Simulation summary

- C10H8Br2Cl2CuN2 (P21/c): r²SCAN+rVV10 shifted to the HSE06 gap refractive index for 589 nm light polarised at an angle of 17° to the a-axis 1.66, b-axis refractive index at 589 nm 1.93, refractive index (589 nm, 18° from c) 1.93